First-principles data

Compound, Symmetry, Theory, Remark, Energy of formation [eV per atom], experiment
Li2RuBr6, R-3, LDA, -, -1.1, -
ordered inverse spinel zinc orthotitanate, -, r2SCAN, -, -2.4, "formation enthalpy = -1649.8 kJ/mol, or -2.4427 eV/atom (tetragonal, 298 K)"
Co2 Fe2 Pd1, "I4/mmm, No. 139", r2SCAN, -, -0.1, -
MgCd4Te5, R3m, PBEsol, -, -0.5, -
ordered TaPbSe₁.₅S₀.₅, "Cm, No. 8", MACE-MPA-0 (machine-learned potential), -, -0.7, -
Hf1 Mn2 Ta1, "P4/mmm, No. 123", LDA, doubtful: it includes the strain energy of another functional's geometry, -0.2, -
ordered Ti₂GaSn₁.₅Ge₁.₅, "Cm, No. 8", r2SCAN, -, -0.3, -
K2 Mg1 S4 Zr1, "P2/m, No. 10", r2SCAN, -, -1.7, -
Ag1 Au3 Ta6, "Amm2, No. 38", SevenNet-l3i5 (machine-learned potential), -, -0.1, -
Al1 Sc2 Zn2, "P4/mbm, No. 127", PET-OMAD-S (machine-learned potential), -, -0.4, -
Ir10 Nb1 Zr1, "C2/m, No. 12", r2SCAN, -, -0.4, -
Au1 Ba1 Cu1 P4, "Fdd2, No. 43", r2SCAN, -, -0.5, -
Co3 Cu3 Ni1, "R3m, No. 160", PBEsol, -, 0.1, -
CuCN2, Cmcm, r2SCAN, doubtful: two programs disagree under PBEsol, 0.3, -
ordered Rb₀.₅K₀.₅Ba₂BiO₅, "C2/m, No. 12", r2SCAN, -, -2.1, -
Li1 S2 Y1, "I4₁/amd, No. 141", MACE-MPA-0 (machine-learned potential), -, -1.8, -
C1 N7 V8 W4 Zr4, "Fmm2, No. 42", r2SCAN, -, -0.8, -
Al1 Cr1 Pt2, "P4/mmm, No. 123", PBEsol, -, -0.6, -
Cd1 Pb1 Sn2 Te4, "C2/m, No. 12", r2SCAN, -, -0.3, -
Ag1 As1 Li2 S4, "I4̄2m, No. 121", vdW-DF-C09, -, -0.6, -
La1 O6 Sb1 Zr1, "P312, No. 149", HSE06, -, -2.8, -
Ag1 S6 Ti3, "R3̄, No. 148", LDA, doubtful: it includes the strain energy of another functional's geometry, -1.4, -
ScGa3Al3N7, Cm, PBEsol, -, -1.1, -
Ir1 O14 Rh1 Y6, "C2, No. 5", r2SCAN, doubtful: it includes the strain energy of another functional's geometry, -2.9, -
Ir5 Pt1, "Cmmm, No. 65", SevenNet-0 (machine-learned potential), -, 0.0, -
Ca6 Ir3 Pd1 Sr4, "P1, No. 1", r2SCAN, -, -0.3, -
Al2 B1 Ga2 In1 P6, "Cm, No. 8", MACE-MPA-0 (machine-learned potential), -, -0.3, -
Ag1 Au1 Na2 Pb2 Se4, "P1̄, No. 2", PBEsol, -, -0.5, -
Mo8 Ta2 W1, "C2/m, No. 12", r²SCAN+SOC, doubtful: it includes the strain energy of another functional's geometry, -0.1, -
Al6 Co5 Cu2 Ir1, "Pm, No. 6", MACE-MPA-0 (machine-learned potential), -, -0.1, -
P3 Pd3 Sr2, "Immm, No. 71", PBEsol, -, -1.0, -
Co2 Ni5 Pd4, "C2/m, No. 12", MACE-MPA-0 (machine-learned potential), -, 0.0, -